Q: What does GLLB-SC give for ordered RbTe0.75Se0.25 in Pm?
A: The hole mass (harmonic mean over directions) is 0.820 m_e.

Q: What does vdW-DF-cx give for NaSbV4O12 in P-1 ((001) in-plane biaxial strain of +2%) (remark: doubtful)?
A: The hole mass (harmonic mean over directions) is 4.839 m_e.

Task: estimate the TASK result for Cd2Mg6S5Te3 in P3m1 (+1% biaxial strain in the (0001) plane).
Answer: hole mass (harmonic mean over directions) 0.425 m_e

Q: What does DFT-LDA give for C10H4Br2N4S4 in P2_1/c (at 2 gigapascals)?
A: The hole mass (harmonic mean over directions) is 1.029 m_e.